Compound, Symmetry, System, Functional, Remark, Result
TaMnPd₆, P4/mmm, "Nb_Ta defect, on 1 of 4 sublattice sites", PBEsol, -, length of lattice vector a 3.890 Å; lattice parameter c 7.760 Å; mean dopant-site bond length (CN = 12) 2.739 Å; volume change per atom 0.020 %
B6C, R-3m, "As substituting for C, 1 in 8", r2SCAN, -, length of lattice vector a 5.592 Å; lattice parameter c 12.15 Å; mean dopant-site bond length (CN = 3) 1.935 Å; volume change per atom 1.355 %
NbMo2ReS8, Pmm2, "neutral Nb-on-Mo antisite (site 1 of 2), 24-atom cell", r²SCAN+D3(BJ), -, mean density of states in a window of roughly ±0.4 eV centred on EF 0.297 states/eV per atom
ordered Zr₀.₅Ti₀.₅O₂, C2/m, "(001) slab, t_film = 7.2 Å", r2SCAN, -, electron affinity 3.12 eV
wolframite-type ScTaO4, P2/c, "Ag substituting for Sc, 12.5% Ag", r2SCAN, -, net μ_spin per cell 2 Bohr magnetons; largest local magnetic moment (spin contribution) 0.810 Bohr magnetons
VWAsP, Pmn2₁, "(010) slab, t_film = 11.4 Å", HSE06, -, vacuum work function 4.82 eV
Ca₆ZnAl, I4/mmm, -, HSEsol, -, mean density of states in a window of roughly ±0.2 eV centred on EF 0.594 states/eV per atom
NaZrS2, R-3m, "(11-20) surface, 7.2 Å film", PET-OMat-S (machine-learned potential), -, surface formation energy 0.71 J/m2
Hg₂Zn₅Se₂Te₅, P1, "neutral Te_Se defect (next to 4 Zn), 28-site supercell, all Δμ = 0 relative to the elemental phases", r2SCAN, -, E_f 0.42 eV
Sr₅Au₄Ge, P4/mmm, "(101) slab, t_film = 11.0 Å", PBEsol, -, vacuum work function 3.26 eV
Hf₂N, P-3m1, "(10-10) slab, t_film = 11.1 Å", SevenNet-0 (machine-learned potential), -, surface formation energy 2.00 J/m2
GaAlBN₃, Cmc2₁, -, r2SCAN, -, theoretical maximum bandgap in the neighbourhood of the Fermi energy 4.103 eV; theoretical energy gap between occupied and unoccupied states 4.103 eV
ordered Mg₀.₅Cd₀.₅S₀.₅Se₀.₅, Pm, "Br_S defect (next to 3 Cd and 1 Mg), on 1 of 8 sublattice sites", optB88-vdW, doubtful: it includes the strain energy of another functional's geometry, energy of substitution 0.91 eV
ordered Sn₀.₁Ge₀.₁Si₀.₈, Cm, -, r2SCAN, -, directional harmonic mean hole mass ⟨1/mh*⟩⁻¹ 0.214 m_0
ordered Zr₀.₅Ti₀.₅Au₃, C2/m, "Hf_Zr defect, on 1 of 4 sublattice sites", r2SCAN, -, energy of substitution 0.16 eV
Zr₂MoB₆, P6/mmm, "neutral Bᵢ defect, 27-site supercell, all Δμ = 0 relative to the elemental phases", optB86b-vdW, doubtful: it includes the strain energy of another functional's geometry, E_f 3.95 eV